Simulation summary

Crystal	Symmetry	Case	Method	Remark	Result
Pt4SSe5Te2	P3m1	Cl substituting for Se (site 1 of 5), 1 in 15	OFR2	doubtful: it includes the strain energy of another functional's geometry	substitution energy 0.35 eV
Ta2V3Co	R-3m	Ti substituting for V, 1 in 12	LDA	-	density of states within about 0.4 eV of the Fermi level 1.099 states/eV per atom